Computed values

Compound  System  Theory  Co-O distance (new bond in the first product) [Å]  Co-O Mayer bond order (new bond in the first product)  Hirshfeld charge on the Co in the first product [e]  Si-C distance (new bond in the second product) [Å]  Si-C Mayer bond order (new bond in the second product)  Hirshfeld charge on the Si at the reaction site in the second product [e]
gas-phase reaction CoCp2 + Si(OCH3)(OSiH3)3 → Co(CH3O)Cp + Si(OSiH3)3(cyclo[CHCHCHCHCH])  second reactant: a molecular model of a methoxy group; surface modeled: silica  ωB97X-D3(BJ)  1.77  0.96  0.37  1.87  0.98  0.56